Calculated properties

According to GGA-PBEsol, the band of the rock of CH3 bonded to N (mixed with the N-C stretch of CH3 bonded to N; antisymmetric deformation of CH3 bonded to N; the highest in wavenumber of 3 such; one mode per cell) at the reacting site after the step O-Hf(C5H5)(NMe2)2* → O-HfH(C5H5)(NMe2)* + MeN=CH2 (earlier: HfCp(NMe2)3 binds at O-H and loses NMe2 as HNMe2) on hydroxylated α-cristobalite SiO2(101) (single silanols, 4.9 OH/nm²) (1.6 nm² per periodic cell) (remark: not checked against measurements; the product may have lower forms) has an infrared intensity (per cell, field normal to the surface) of 13 km/mol.